Compound; Case; Method; Remark; ICOHP(S-Zn), mean for added S bonded to 4 Zn [eV]; ICOBI bond index of the S–Zn bonds, averaged over added S with Zn coordination number 4
initially pristine wurtzite-phase ZnO (101̄0), with 6.0 O per nm² replaced by S; surface area of 1.34 nm² per cell; r2SCAN+rVV10; from a provisional projection; -1.90; 0.31